{"formula": "am-InGaZnO4", "case": "Ga atom (bonded to 4 O; 3.74 Å from the defect) at interstitial H (charge -1; as H on metal; nearest metals Zn at 1.7 Å, Zn at 1.7 Å, In at 2.6 Å, Ga at 3.3 Å and Zn at 3.3 Å)", "xc": "LAK on r²SCAN geometries", "remark": "such values missed their lab check; a learned potential made the glass; usually not the lowest form at this charge", "nuclear quadrupole coupling constant C_Q of ⁷¹Ga [MHz]": 8.5}